Calculated properties

Formula & Space group & System & Functional & Remark & Result \\
\hline
ordered CsRu2As1.5P0.5 & Amm2 & - & DFT-r2SCAN & - & lattice constant a 5.803 Å; lattice constant b 5.801 Å; lattice constant c 14.38 Å; density 6.353 g/cm³; mean distance to the nearest neighbour 2.601 Å \\
FePSe & P21/c & -1.5% uniaxial strain along [001] & DFT-PBEsol & doubtful: the gap is so narrow that the bands may be inverted & mean electron effective mass 1.86 electron masses \\
YMn2C2 & I4/mmm & - & MACE-MPA-0 (machine-learned potential) & - & elastic constant C44 44.78 GPa; Poisson's ratio (Hill average) 0.330; longitudinal speed of sound in a polycrystal 6.119 km/s; transverse speed of sound in a polycrystal 3.084 km/s; elastic Debye temperature 454.9 K \\
V3W2 & C2/m & - & BEEF-vdW & - & computed band gap 0.00 eV \\